trigonal CsTlCeCl6 (space group P-31c) by r2SCAN+rVV10 => 5p-projected electron count per Cs site in the occupied bands 6.0, centre of gravity of the occupied Cs 5p states with respect to the top of the valence band -6.10 eV, 6s-projected electron count per Tl site in the occupied bands 2.0, centre of gravity of the occupied Tl 6s states with respect to the top of the valence band -2.40 eV, 6p-projected electron count per Tl site in the occupied bands 0.7, 5d-projected electron count per Ce site in the occupied bands 2.0